r2SCAN predicts that InGaS3 (space group P6_1, no. 169) (remark: signs depend on the cell's orientation) has a second-order nonlinear coefficient d33 of -10.6 pm/V and a second-order nonlinear coefficient d31 of 3.87 pm/V.

r2SCAN gives LaGeBO5 (space group P31) (remark: signs depend on the cell's orientation) a second-order nonlinear coefficient d11 of 0.94 pm/V, a second-order nonlinear coefficient d33 of -0.92 pm/V, a second-order nonlinear coefficient d31 of 0.55 pm/V and a second-order nonlinear coefficient d22 of 0.49 pm/V.

r2SCAN gives ordered CdTe0.5Se0.5 (space group P-4m2, no. 115) (remark: signs depend on the cell's orientation) a second-order nonlinear coefficient d31 of 50.0 pm/V.

r2SCAN gives RbSbB2O6 (space group Cc, no. 9) (remark: signs depend on the cell's orientation) a second-order nonlinear coefficient d32 of -0.67 pm/V, a second-order nonlinear coefficient d12 of -0.61 pm/V, a second-order nonlinear coefficient d33 of 0.42 pm/V, a second-order nonlinear coefficient d11 of -0.31 pm/V, a second-order nonlinear coefficient d31 of 0.29 pm/V and a second-order nonlinear coefficient d13 of 0.03 pm/V.

r2SCAN predicts that eulytite (bismuth orthosilicate) (remark: signs depend on the cell's orientation) has a second-order nonlinear coefficient d14 of 1.31 pm/V.

r2SCAN gives ordered Cd0.5Zn0.5Te0.5Se0.5 (space group R3m, no. 160) (remark: signs depend on the cell's orientation) a second-order nonlinear coefficient d33 of -45.1 pm/V, a second-order nonlinear coefficient d22 of 39.5 pm/V and a second-order nonlinear coefficient d31 of 29.4 pm/V.

r2SCAN predicts that BaTa2N4 (space group Cc) (remark: signs depend on the cell's orientation) has a second-order nonlinear coefficient d11 of 11.8 pm/V, a second-order nonlinear coefficient d32 of 7.65 pm/V, a second-order nonlinear coefficient d13 of -6.62 pm/V, a second-order nonlinear coefficient d33 of -6.13 pm/V, a second-order nonlinear coefficient d12 of -0.45 pm/V and a second-order nonlinear coefficient d31 of -0.39 pm/V.

r2SCAN gives Au2(SeO3)2(SeO4) (space group Cmc2_1, no. 36) (remark: signs depend on the cell's orientation) a second-order nonlinear coefficient d31 of 3.16 pm/V, a second-order nonlinear coefficient d32 of 2.58 pm/V and a second-order nonlinear coefficient d33 of -1.20 pm/V.

r2SCAN gives ZnGaON (space group Pmc2_1, no. 26) (remark: signs depend on the cell's orientation) a second-order nonlinear coefficient d31 of -16.5 pm/V, a second-order nonlinear coefficient d33 of -6.43 pm/V and a second-order nonlinear coefficient d32 of -2.64 pm/V.

r2SCAN predicts that Ba3Ti2O7 (space group Fmm2, no. 42) (remark: signs depend on the cell's orientation) has a second-order nonlinear coefficient d33 of 10.9 pm/V, a second-order nonlinear coefficient d32 of 5.06 pm/V and a second-order nonlinear coefficient d31 of 2.02 pm/V.

r2SCAN predicts that La5Y3O12 (space group I2_12_12_1, no. 24) (remark: signs depend on the cell's orientation) has a second-order nonlinear coefficient d14 of -0.52 pm/V.

r2SCAN gives Nd3GaO6 (space group Cmc2_1, no. 36) (remark: signs depend on the cell's orientation) a second-order nonlinear coefficient d33 of -2.44 pm/V, a second-order nonlinear coefficient d31 of 1.56 pm/V and a second-order nonlinear coefficient d32 of 1.21 pm/V.

r2SCAN predicts that sulvanite-type copper tantalum telluride (remark: signs depend on the cell's orientation) has a second-order nonlinear coefficient d14 of -27.1 pm/V.

r2SCAN gives Ba3ZnB5O10(PO4) (space group Pmn21) (remark: signs depend on the cell's orientation) a second-order nonlinear coefficient d31 of 1.04 pm/V, a second-order nonlinear coefficient d33 of -0.47 pm/V and a second-order nonlinear coefficient d32 of -0.42 pm/V.

r2SCAN predicts that CaY2SnO6 (space group R3, no. 146) (remark: signs depend on the cell's orientation) has a second-order nonlinear coefficient d11 of 0.79 pm/V, a second-order nonlinear coefficient d22 of -0.60 pm/V, a second-order nonlinear coefficient d33 of -0.46 pm/V and a second-order nonlinear coefficient d31 of 0.34 pm/V.

r2SCAN gives Cu4TiSe4 (space group I-42m, no. 121) (remark: signs depend on the cell's orientation) a second-order nonlinear coefficient d14 of -114 pm/V.

r2SCAN gives In2Se5 (space group Cc, no. 9) (remark: signs depend on the cell's orientation) a second-order nonlinear coefficient d11 of -91.7 pm/V, a second-order nonlinear coefficient d13 of 7.49 pm/V, a second-order nonlinear coefficient d33 of 6.71 pm/V, a second-order nonlinear coefficient d31 of 3.74 pm/V, a second-order nonlinear coefficient d32 of 1.67 pm/V and a second-order nonlinear coefficient d12 of 1.37 pm/V.

r2SCAN predicts that Au3NbTe2Se2 (space group Cmm2, no. 35) (remark: signs depend on the cell's orientation) has a second-order nonlinear coefficient d32 of -35.8 pm/V, a second-order nonlinear coefficient d33 of 28.8 pm/V and a second-order nonlinear coefficient d31 of 0.15 pm/V.

r2SCAN predicts that CaBi2ZrO6 (space group R3, no. 146) (remark: signs depend on the cell's orientation) has a second-order nonlinear coefficient d31 of 6.58 pm/V, a second-order nonlinear coefficient d33 of 6.30 pm/V, a second-order nonlinear coefficient d11 of 2.67 pm/V and a second-order nonlinear coefficient d22 of 1.75 pm/V.

r2SCAN gives ordered LiTa0.5Nb0.5O3 (space group P4mm, no. 99) (remark: signs depend on the cell's orientation) a second-order nonlinear coefficient d33 of -8.24 pm/V and a second-order nonlinear coefficient d31 of -8.02 pm/V.

r2SCAN predicts that MgPtO3 (space group R3c) (remark: signs depend on the cell's orientation) has a second-order nonlinear coefficient d22 of -19.4 pm/V, a second-order nonlinear coefficient d31 of -15.0 pm/V and a second-order nonlinear coefficient d33 of 10.3 pm/V.

r2SCAN predicts that CuGaGeTe4 (space group I-4, no. 82) (remark: signs depend on the cell's orientation) has a second-order nonlinear coefficient d14 of -317 pm/V and a second-order nonlinear coefficient d31 of -98.7 pm/V.

r2SCAN gives Ag3PO4 (silver phosphate) (space group R3c, no. 161) (remark: signs depend on the cell's orientation) a second-order nonlinear coefficient d33 of 4.05 pm/V, a second-order nonlinear coefficient d31 of 0.47 pm/V and a second-order nonlinear coefficient d22 of -0.23 pm/V.

r2SCAN gives CaAg2SiSe4 (space group I222, no. 23) (remark: signs depend on the cell's orientation) a second-order nonlinear coefficient d14 of -4.17 pm/V.